Computed values

With DFT (r2SCAN), we obtain for an In atom (bonded to 5 O and 1 H; to 6 O without the defect; 2.01 Å from the defect) at an O vacancy holding one H (charge -1; as H on metal; the missing O was bonded to 2 In and 1 Zn; nearest metals In at 1.6 Å, In at 2.1 Å, In at 2.2 Å, Zn at 2.6 Å and Zn at 3.1 Å) in amorphous In-Ga-Zn-O (In:Ga:Zn = 3:1:1) (remark: such values missed their lab check, which had only other elements; a learned potential made the glass; it may ionize in a larger cell; metals trap two of the electrons, and in HSE06 such forms are almost never as stable as charge +1) a ¹¹⁵In NQCC (C_Q) of -172 MHz and a η<sub>Q</sub> of 0.59.
With HSE06 on r2SCAN geometries, we obtain for an In atom (bonded to 6 O; 3.75 Å from the defect) at an O vacancy (charge 0; the missing O was bonded to 3 In and 1 Ga; nearest metals Ga at 1.8 Å, In at 2.0 Å, In at 2.3 Å, In at 2.6 Å and Ga at 3.6 Å) in InGaZnO<sub>4</sub> in the amorphous state (remark: such values missed their lab check, which had only other elements; a learned potential made the glass; it may ionize in a larger cell) a ¹¹⁵In NQCC (C_Q) of 160 MHz.
Calculations on an In atom (bonded to 5 O and 1 H; to 6 O without the defect; 2.19 Å from the defect) at an O vacancy holding one H (charge +1; as H on metal; the missing O was bonded to 1 In and 2 Ga; nearest metals Ga at 1.8 Å, In at 2.2 Å, Ga at 2.9 Å, Ga at 3.4 Å and Ga at 3.6 Å) in amorphous In-Ga-Zn-O (In:Ga:Zn = 2:3:1) with DFT (r2SCAN) (remark: such values missed their lab check, which had only other elements; a learned potential made the glass; includes a lasting rearrangement of the glass; the sign means little, as η is near 1) yield a ¹¹⁵In NQCC (C_Q) of -155 MHz and a η<sub>Q</sub> of 0.91.
Calculations on an In atom (bonded to 6 O; 2.91 Å from the defect) at interstitial H (charge +1; as a hydroxyl; nearest metals Zn at 2.4 Å, In at 2.6 Å, Zn at 2.6 Å, Ga at 2.7 Å and In at 2.8 Å) in amorphous In-Ga-Zn-O (In:Ga:Zn = 2:1:1) with LAK on r2SCAN geometries (remark: such values missed their lab check, which had only other elements; a learned potential made the glass; includes a lasting rearrangement of the glass) yield a ¹¹⁵In NQCC (C_Q) of 252 MHz.
Calculations on an In atom (with a share of the trapped electrons; neighbours O at 2.11, 2.23, 2.24, 2.32 and 2.32 Å; nearest metal In at 2.86 Å; 3.62 Å from the defect) at an O vacancy holding one H (charge -1; as H on metal; the missing O was bonded to 1 In and 2 Zn; nearest metals Zn at 1.9 Å, Zn at 2.3 Å, Zn at 2.9 Å, In at 2.9 Å and Zn at 3.3 Å) in amorphous In-Ga-Zn-O (In:Ga:Zn = 1:1:2) with DFT (r2SCAN) (remark: such values missed their lab check, which had only other elements; a learned potential made the glass; it may ionize in a larger cell; metals trap two of the electrons, and in HSE06 such forms are almost never as stable as charge +1; includes a lasting rearrangement of the glass) yield a ¹¹⁵In NQCC (C_Q) of 135 MHz and a η<sub>Q</sub> of 0.39.
Calculations on an In atom (bonded to 6 O; 3.52 Å from the defect) at an O vacancy holding two H (charge 0; as two H on metals; the missing O was bonded to 4 In; nearest metals In at 2.1 Å, In at 2.2 Å, In at 2.7 Å, In at 3.0 Å and In at 3.5 Å) in amorphous ternary oxide containing indium and zinc in a mole ratio of 2 to 1 with LAK on r2SCAN geometries (remark: such values missed their lab check, which had only other elements; a learned potential made the glass; the structure isn't a minimum in HSE06) yield a ¹¹⁵In NQCC (C_Q) of -229 MHz.
With LAK on r2SCAN geometries, we obtain for an In atom (bonded to 6 O; 3.60 Å from the defect) at an O vacancy (charge +2; the missing O was bonded to 3 In; nearest metals In at 2.2 Å, In at 2.4 Å, In at 2.6 Å, In at 3.2 Å and In at 3.6 Å) in In<sub>2</sub>O<sub>3</sub> in the amorphous state (remark: such values missed their lab check, which had only other elements; a learned potential made the glass) a ¹¹⁵In NQCC (C_Q) of 215 MHz.
Calculations on an In atom (bonded to 6 O at 2.12 to 2.24 Å) in amorphous In-Ga-Zn-O (In:Ga:Zn = 4:1:1) (defect-free, quenched sample 2) with r2SCAN with semicore states (remark: such values missed their lab check, which had only other elements; a learned potential made the glass) yield a ¹¹⁵In NQCC (C_Q) of 160 MHz.
Calculations on an In atom (bonded to 5 O at 2.07 to 2.28 Å) in amorphous In-Ga-Zn oxide (In:Ga:Zn = 2:2:1) (defect-free, quenched sample 6) with DFT (r2SCAN) (remark: such values missed their lab check, which had only other elements; a learned potential made the glass) yield a ¹¹⁵In NQCC (C_Q) of -202 MHz and a η<sub>Q</sub> of 0.85.
With DFT (r2SCAN), we obtain for an In atom (bonded to 6 O; 3.51 Å from the defect) at an O vacancy holding one H (charge +1; as H on metal; the missing O was bonded to 3 In and 1 Zn; nearest metals In at 2.0 Å, In at 2.2 Å, Zn at 2.2 Å, In at 2.7 Å and In at 3.5 Å) in amorphous In-Ga-Zn-O (In:Ga:Zn = 5:1:3) (remark: such values missed their lab check, which had only other elements; a learned potential made the glass) a ¹¹⁵In NQCC (C_Q) of -231 MHz and a η<sub>Q</sub> of 0.63.
Calculations on an In atom (bonded to 6 O at 2.14 to 2.29 Å) in amorphous In-Ga-Zn-O (In:Ga:Zn = 3:1:2) (defect-free, quenched sample 6) with r2SCAN with semicore states (remark: such values missed their lab check, which had only other elements; a learned potential made the glass) yield a ¹¹⁵In NQCC (C_Q) of 209 MHz.
With LAK on r2SCAN geometries, we obtain for an In atom (bonded to 6 O; 2.73 Å from the defect) at interstitial H (charge -1; as H on metal; nearest metals In at 1.8 Å, In at 2.7 Å, In at 2.7 Å, In at 3.1 Å and In at 3.1 Å) in amorphous In-Ga-Zn-O (In:Ga:Zn = 10:1:1) (remark: such values missed their lab check, which had only other elements; a learned potential made the glass; usually not the lowest form at this charge) a ¹¹⁵In NQCC (C_Q) of 162 MHz.
With LAK on r2SCAN geometries, we obtain for an In atom (with a share of the trapped electrons; neighbours O at 2.11, 2.18, 2.34 and 2.39 Å; nearest metal Ga at 2.70 Å; 2.01 Å from the defect) at an O vacancy (charge 0; the missing O was bonded to 3 In and 1 Ga; nearest metals Ga at 1.8 Å, In at 2.0 Å, In at 2.4 Å, In at 2.5 Å and Ga at 3.5 Å) in amorphous In-Ga-Zn-O (In:Ga:Zn = 2:1:2) (remark: such values missed their lab check, which had only other elements; a learned potential made the glass) a ¹¹⁵In NQCC (C_Q) of -315 MHz and a η<sub>Q</sub> of 0.22.
With LAK on r2SCAN geometries, we obtain for an In atom (bonded to 6 O; 2.78 Å from the defect) at interstitial H (charge +1; as a hydroxyl; nearest metals In at 2.6 Å, Ga at 2.6 Å, In at 2.8 Å, In at 3.1 Å and In at 3.1 Å) in amorphous In-Ga-Zn-O (In:Ga:Zn = 3:2:1) (remark: such values missed their lab check, which had only other elements; a learned potential made the glass; includes a lasting rearrangement of the glass; the sign means little, as η is near 1) a ¹¹⁵In NQCC (C_Q) of 154 MHz.
Calculations on an In atom (bonded to 6 O; 3.81 Å from the defect) at an O vacancy holding one H (charge -1; as H on metal; the missing O was bonded to 3 In and 1 Zn; nearest metals In at 1.7 Å, In at 2.3 Å, In at 2.5 Å, In at 2.5 Å and Zn at 3.5 Å) in amorphous ternary oxide containing indium and zinc in a mole ratio of 1 to 1 with DFT (r2SCAN) (remark: such values missed their lab check, which had only other elements; a learned potential made the glass; it may ionize in a larger cell; metals trap two of the electrons, and in HSE06 such forms are almost never as stable as charge +1) yield a ¹¹⁵In NQCC (C_Q) of 230 MHz and a η<sub>Q</sub> of 0.85.
Calculations on an In atom (bonded to 5 O at 2.10 to 2.29 Å) in amorphous ternary oxide containing indium and gallium in a mole ratio of 1 to 1 (defect-free, quenched sample 3) with DFT (r2SCAN) (remark: such values missed their lab check, which had only other elements; a learned potential made the glass) yield a ¹¹⁵In NQCC (C_Q) of 404 MHz and a η<sub>Q</sub> of 0.20.
With DFT (r2SCAN), we obtain for an In atom (bonded to 6 O; 3.64 Å from the defect) at an O vacancy (charge +2; the missing O was bonded to 3 In and 1 Ga; nearest metals Ga at 1.9 Å, In at 2.3 Å, In at 2.5 Å, In at 2.5 Å and In at 3.4 Å) in amorphous ternary oxide containing indium and gallium in a mole ratio of 3 to 1 (remark: such values missed their lab check, which had only other elements; a learned potential made the glass; includes a lasting rearrangement of the glass) a ¹¹⁵In NQCC (C_Q) of 68 MHz and a η<sub>Q</sub> of 0.80.
Calculations on an In atom (bonded to 6 O; to 5 O without the defect; 2.63 Å from the defect) at an O vacancy holding two H (charge +2; as one H on metal and a hydroxyl; the missing O was bonded to 2 Ga and 1 Zn; nearest metals Ga at 1.8 Å, Zn at 1.9 Å, Ga at 2.0 Å, Ga at 3.2 Å and Ga at 3.4 Å) in amorphous In-Ga-Zn oxide (In:Ga:Zn = 1:1:4) with DFT (r2SCAN) (remark: such values missed their lab check, which had only other elements; a learned potential made the glass; the sign means little, as η is near 1) yield a ¹¹⁵In NQCC (C_Q) of -160 MHz and a η<sub>Q</sub> of 0.97.